{"compound": "P/Ru(0001) adlayer system with atomic P", "system": "supercell area of 1.02 nm²", "method": "rev-vdW-DF2", "eΦ at an adsorbate coverage of 13.8 per nm² [eV]": 5.31, "mean Bader charge per adsorbate at 13.8 per nm² [e]": 0.01, "eΦ at an adsorbate coverage of 15.7 per nm² [eV]": 5.22, "mean Bader charge per adsorbate at 15.7 per nm² [e]": 0.02}
{"compound": "OH-terminated amorphous SiO2 (4.1 OH nm⁻²)", "system": "C atom (in a molecule with no bond to the surface; bonded to 2 H and 2 C; one of 2 alike) of intact adsorbed (benzene)(1,3-cyclohexadiene)ruthenium, coverage 0.69 × 10¹⁴ cm⁻²", "method": "r2SCAN ΔSCF on r2SCAN+rVV10 geometries", "remark": "its lab check passed, but had no case like this; one small patch, and a learned potential made the glass; the surface is metastable, as it has a lower form", "C 1s XPS binding energy referred to the vacuum level of the surface before adsorption and calibrated to a single measured peak [eV]": 289.74}
{"compound": "pristine (100) surface of TiC", "system": "butanethiol adsorbed, 1.21 nm² slab cell, gas phase at 10 Pa", "method": "transition-state theory on optB88-vdW//r2SCAN+rVV10", "remark": "not checked against measurements", "log10 of the equilibrium fractional coverage by the intact molecule at 250 °C, ignoring reactions": -3.8}
{"compound": "bare Mo(110) surface", "system": "tetrakis(dimethylamido)molybdenum adsorbed on a full inhibitor layer of (dimethylamino)trimethylsilane (bound by SiMe3(NMe2) → SiC5H14N* + ½ H2; 2.0 per nm²), less one molecule per cell,, surface cell area 1.54 nm²", "method": "transition-state theory on r2SCAN+rVV10", "remark": "not checked against measurements; with estimated vibrations", "activation energy for molecular desorption from the Arrhenius equation at 250 °C [eV]": 3.12, "log₁₀ of the Arrhenius prefactor for desorption of the intact molecule, in s⁻¹, at 250 °C": 22.3, "log10 of the molecular desorption rate constant in s⁻¹ at 150 °C": -14.8, "log10 of the molecular desorption rate constant in s⁻¹ at 250 °C": -7.7, "log10 of the molecular desorption rate constant in s⁻¹ at 350 °C": -2.9}
{"compound": "β-silicon nitride", "system": "Ta_i, charge +3, spin 1, about S6 symmetry, nucleus: Si with 4 N at 1.72 to 1.75 Å, 4.55 Å from the atom with the most spin, mean of 6 alike", "method": "r2SCAN on HSE06 geometries", "remark": "the isotropic part lacks core polarization", "isotropic ²⁹Si hyperfine parameter A_iso [MHz]": -0.48, "²⁹Si anisotropic HFCC A_aniso (A∥ = A_iso + 2A_aniso) [MHz]": -0.13}
{"compound": "aqueous half-reaction [CrF4(H2O)2]⁻ + e⁻ ⇌ [CrF4]²⁻ + 2 H2O", "method": "ωB97M-V/C-PCM//B3LYP-D4 with no outer waters and a literature proton hydration energy", "remark": "the same calculation in ωB97M-V/SMD missed its lab check", "E° vs SHE [V]": -1.13}
{"compound": "tetragonal strontium titanate", "space_group": "I4/mcm", "system": "Al_Ti, charge +1, spin 1, about C1 symmetry, nucleus: Ti with 6 O at 1.84 to 2.14 Å, 2.14 Å from the atom with the most spin, mean of 2 alike", "method": "r2SCAN on HSE06 geometries", "remark": "some of the distortion may be the host's own", "⁴⁷Ti quadrupolar coupling constant [MHz]": 11.2, "N↑ − N↓ in the atom's Voronoi cell [electrons]": -0.020}
{"compound": "scandium trialuminide (Al3Sc)", "space_group": "Pm-3m", "system": "L1_2 structure, uniaxial tension along [111], all other stress components relaxed", "method": "DFT (r2SCAN)", "remark": "this method missed its lab check", "theoretical tensile strength, taken at the first true-stress peak [GPa]": 16.2, "σ_ideal/E": 0.081}
{"compound": "gas-phase reaction Zr(NHMe)4 → ZrH(NHMe)3 + HN=CH2", "method": "transition-state theory on PBE0-D3(BJ)//ωB97M-V", "remark": "not checked against measurements; the saddle lies below the separated products", "log10 k∞ (s⁻¹) at 200 °C": -7.0, "log10 k∞ (s⁻¹) at 300 °C": -3.6, "log10 k∞ (s⁻¹) at 400 °C": -1.1}
{"compound": "dissociation of adsorbed CH2CNH into adsorbed CH2CN and an adsorbed H atom on Si-terminated IrSi(011) (axes b < a < c)", "method": "optB88-vdW//rev-vdW-DF2", "remark": "the same calculation in rev-vdW-DF2 missed its lab check", "E_a from the adsorbed reactant [eV]": 1.59, "apparent activation barrier, referenced to the gas-phase reactant [eV]": -0.78}
{"compound": "bare TiN(100)", "system": "MoO2Br2 adsorbed on a full inhibitor layer of acetic acid (bound by AcOH → C2H3O2* + ½ H2; 5.6 per nm²), 1.78 nm² cell", "method": "transition-state theory on optB88-vdW//r2SCAN+rVV10", "remark": "not checked against measurements; the adsorbed precursor is ionized, so this holds only at about one per cell; with estimated vibrations", "activation energy for molecular desorption from the Arrhenius equation at 400 °C [eV]": 0.70, "log10 of the molecular desorption rate constant in s⁻¹ at 250 °C": 10.2, "log10 of the molecular desorption rate constant in s⁻¹ at 400 °C": 11.7, "log10 of the molecular desorption rate constant in s⁻¹ at 550 °C": 12.7}
{"compound": "interstitial molecular O2 in amorphous InGaZnO4 quenched at 270 K/ps", "system": "void-adjacent site where it sits as triplet O2 in charge state 0, neither O bonded to a metal, E_F at the CBM, relative to O2 gas", "method": "hybrid DFT (HSE06)", "remark": "a learned potential made the glass; not checked against measurements, and a related check on crystals missed; without dispersion; one site in one model", "energy required to form the defect in charge state 0 [eV]": 0.94, "energy required to form the defect in charge state -1 [eV]": -0.06, "energy required to form the defect in charge state -2 [eV]": -0.34}